At the GGA-PBE level, ordered Sn<sub>0.5</sub>Si<sub>0.5</sub>O<sub>2</sub> (C2) (uniaxially strained by +1% along [100]) shows an E<sub>strain</sub> of 0.080 meV per atom and a σ (uniaxial, tension positive) of 0.372 GPa.

According to PET-MAD-S 1.6 (machine-learned potential), AgIn (P-6m2) (uniaxially strained by +0.75% along [11-20]) has an E<sub>strain</sub> of 0.107 meV per atom and a σ (uniaxial, tension positive) of 0.208 GPa.

According to GGA-PBEsol, Pd<sub>3</sub>PtSe<sub>4</sub>S<sub>4</sub> (P-1) (-1.5% (001) biaxial strain) (remark: doubtful) has an E<sub>strain</sub> of 2.171 meV per atom.

According to GFN1-xTB (tight binding), willemite-II Si3N4 (I-43d) (+2.4% uniaxial strain along [111]) has an E<sub>strain</sub> of 5.941 meV per atom and a σ (uniaxial, tension positive) of 7.603 GPa.

According to GGA-PBEsol, PX-phase PbTiO<sub>3</sub> (+3.6% (001) biaxial strain) has an E<sub>strain</sub> of 8.811 meV per atom and a ⟨σ<sub>∥</sub>⟩ (tension positive) of 2.626 GPa.

At the rev-vdW-DF2 level, Si<sub>2</sub>O<sub>3</sub>H<sub>2</sub> (R-3) (uniaxially strained by +1.2% along [0001]) shows an E<sub>strain</sub> of -0.019 meV per atom and a σ (uniaxial, tension positive) of 0.178 GPa.

According to SevenNet-l3i5+D3(BJ) (machine-learned potential), ordered Na<sub>0.75</sub>Li<sub>0.25</sub>Cl<sub>0.75</sub>I<sub>0.25</sub> (R3m) (-1% (0001) biaxial strain) has an E<sub>strain</sub> of 0.676 meV per atom and a ⟨σ<sub>∥</sub>⟩ (tension positive) of -0.484 GPa.

At the r2SCAN meta-GGA level, YScTa<sub>2</sub>O<sub>8</sub> (P2) (uniaxially strained by +2% along [010]) (remark: doubtful: it includes the strain energy of another functional's geometry) shows an E<sub>strain</sub> of 0.288 meV per atom.

According to PET-OMAD-S (machine-learned potential), Sc<sub>4</sub>In<sub>3</sub>N<sub>7</sub> (R-3m) (-2% (0001) biaxial strain) has an E<sub>strain</sub> of 13.08 meV per atom and a ⟨σ<sub>∥</sub>⟩ (tension positive) of -9.130 GPa.

At the rigid-ion Morse (force field) level, Al<sub>2</sub>TiO<sub>5</sub> (Cmc2<sub>1</sub>) ([010] axis strained by +3%, remaining dimensions unchanged) shows an E<sub>strain</sub> of 9.194 meV per atom and a σ (uniaxial, tension positive) of 9.381 GPa.

At the PET-OMat-S (machine-learned potential) level, Al3GaO6 (R3) (+2% biaxial strain in the (0001) plane) shows an E<sub>strain</sub> of 11.13 meV per atom and a ⟨σ<sub>∥</sub>⟩ (tension positive) of 9.550 GPa.

According to GGA-PBE, rhombohedral BaTiO<sub>3</sub> (+3% (0001) biaxial strain) (remark: doubtful) has an E<sub>strain</sub> of 18.06 meV per atom.

According to PET-OMAD-S (machine-learned potential), CoNi<sub>3</sub>Si<sub>4</sub> (R3) (+1.5% (0001) biaxial strain) has an E<sub>strain</sub> of 4.311 meV per atom and a ⟨σ<sub>∥</sub>⟩ (tension positive) of 4.166 GPa.

According to DFT-LDA, ordered Sn<sub>0.4375</sub>Si<sub>0.5625</sub> (R3m) (-3% (0001) biaxial strain) has an E<sub>strain</sub> of 21.50 meV per atom and a ⟨σ<sub>∥</sub>⟩ (tension positive) of -4.453 GPa.

At the PET-OMat-S (machine-learned potential) level, Pb3Sn3S5Se (Cm) (-4.5% biaxial strain in the (001) plane, other dimensions held) (remark: doubtful: the cells may differ in a second way, such as a distortion that only some of them made, so their differences needn't come from the stated change) shows an E<sub>strain</sub> of 45.80 meV per atom.

At the GGA-PBE level, GeHf<sub>2</sub>O<sub>6</sub> (C2) (+2.4% (100) biaxial strain) shows an E<sub>strain</sub> of 2.254 meV per atom and a ⟨σ<sub>∥</sub>⟩ (tension positive) of 1.127 GPa.

At the MACE-MPA-0+D3(BJ) (machine-learned potential) level, ordered MoS<sub>0.5</sub>SeTe<sub>0.5</sub> (P3m1) (applied [11-20]–[0001] shear of +4.5%) shows an E<sub>strain</sub> of 0.731 meV per atom and a shearing stress (τ) of 0.246 GPa.

According to MACE-MPA-0 (machine-learned potential), CrFePtNi (Pmm2) (under biaxial strain of +1.5% in the (100) plane, other dimensions fixed) has an E<sub>strain</sub> of 6.829 meV per atom and a ⟨σ<sub>∥</sub>⟩ (tension positive) of 5.501 GPa.

According to MACE-MPA-0 (machine-learned potential), ordered W<sub>0.8</sub>Mo<sub>0.2</sub>N (P-6m2) ([0001] axis strained by +1%, remaining dimensions unchanged) has an E<sub>strain</sub> of 2.879 meV per atom and a σ (uniaxial, tension positive) of 9.208 GPa.

According to PET-OMat-S (machine-learned potential), 51R-SiC (-0.8% (0001) biaxial strain) has an E<sub>strain</sub> of 2.486 meV per atom and a ⟨σ<sub>∥</sub>⟩ (tension positive) of -4.805 GPa.

According to PET-OMAD-S (machine-learned potential), Cd6SeSTe4 (P3) (+1.2% uniaxial strain along [1-100]) has an E<sub>strain</sub> of 0.556 meV per atom and a σ (uniaxial, tension positive) of 0.467 GPa.

At the MEAM (force field) level, rock-salt TiC (+2% (111) biaxial strain) shows an E<sub>strain</sub> of 11.60 meV per atom and a ⟨σ<sub>∥</sub>⟩ (tension positive) of 8.337 GPa.

According to SevenNet-0 (machine-learned potential), Heusler MnNi<sub>2</sub>Al (uniaxially strained by -3% along [001]) has an E<sub>strain</sub> of 0.985 meV per atom and a σ (uniaxial, tension positive) of -1.025 GPa.

At the MACE-MPA-0 (machine-learned potential) level, Ru2PtAgAl (I4mm) (+3% uniaxial strain along [110]) shows an E<sub>strain</sub> of 5.976 meV per atom and a σ (uniaxial, tension positive) of 4.097 GPa.

According to rigid-ion Morse (force field), ordered Sn<sub>0.5</sub>Ge<sub>0.5</sub>O<sub>2</sub> (Cmmm) (-1.5% (010) biaxial strain) has an E<sub>strain</sub> of 10.19 meV per atom and a ⟨σ<sub>∥</sub>⟩ (tension positive) of -10.58 GPa.

According to GGA-PBEsol, an atomically thin sheet of InS (+0.8% equibiaxial in-plane strain) has an E<sub>strain</sub> of 0.565 meV per atom and a mean normal membrane stress (tension positive) of 0.640 N/m.

At the PBE+D3(BJ) level, WMo2ReS8 (Imm2) (+2.4% biaxial strain in the (010) plane, other dimensions held) shows an E<sub>strain</sub> of 13.23 meV per atom and a ⟨σ<sub>∥</sub>⟩ (tension positive) of 4.988 GPa.

At the GGA-PBE level, w-BN (-1.5% (0001) biaxial strain) shows an E<sub>strain</sub> of 9.876 meV per atom and a ⟨σ<sub>∥</sub>⟩ (tension positive) of -16.85 GPa.

At the GGA-PBE level, ordered MgSe<sub>0.25</sub>Te<sub>0.75</sub> (P3m1) (+0.5% (0001) biaxial strain) shows an E<sub>strain</sub> of 0.297 meV per atom and a ⟨σ<sub>∥</sub>⟩ (tension positive) of 0.306 GPa.

At the PET-OMAD-S (machine-learned potential) level, ordered Ge<sub>0.875</sub>Sn<sub>0.125</sub> (P3m1) (+2% (0001) biaxial strain) shows an E<sub>strain</sub> of 7.507 meV per atom and a ⟨σ<sub>∥</sub>⟩ (tension positive) of 2.373 GPa.

According to GGA-PBEsol, RbAuSe (Cmcm) (under biaxial strain of +4.5% in the (001) plane, other dimensions fixed) has an E<sub>strain</sub> of 10.82 meV per atom and a ⟨σ<sub>∥</sub>⟩ (tension positive) of 1.031 GPa.

According to PET-MAD-S 1.6 (machine-learned potential), PtRh<sub>2</sub>Ni<sub>3</sub>Al<sub>6</sub> (Pmm2) (+4.5% (100) biaxial strain) has an E<sub>strain</sub> of 31.09 meV per atom and a ⟨σ<sub>∥</sub>⟩ (tension positive) of 9.330 GPa.